Computed values

PBEsol0 predicts that SiSSe (No. 156) has a calculated direct band gap of 2.972 eV.
DFT-r2SCAN predicts that AgCu2Al3 intermetallic (No. 42) (+1.6% (001) biaxial strain, out-of-plane dimension fixed) has a DOS near EF (about ±0.2 eV) of 0.291 states/eV per atom and an average in-plane stress (σxx + σyy)/2 (tensile > 0) of 3.581 GPa.
AM05 predicts that cobalt (No. 229) has a magnetization M of 1.7 μB per atom. Measurements on it find a saturation moment per atom of 1.41 μB (bcc).
PET-OMAD-S (machine-learned potential) gives SnSiGe2 (No. 115) a formation energy per atom of 0.1 eV/atom.
LAK predicts that LaMnCo (Imma) (+3% biaxial strain in the (001) plane) has a calculated band gap Eg of 0.0 eV.
DFT (LDA) gives In2PSb (P-4m2) (on the lattice of In2AsSb) (remark: without LO-TO splitting) an ω_max(Γ) of 277 cm-1.
PBE+D3 gives the copper tin antimonide Cu6SnSb (No. 25) (-1.5% uniaxial deformation along [001]) (remark: doubtful) a total energy per atom referenced to zero strain of 0.927 meV per atom.
PBE+D3(BJ) predicts that lithium hexafluorostannate (No. 162) has a formation energy per atom of -3.0 eV/atom.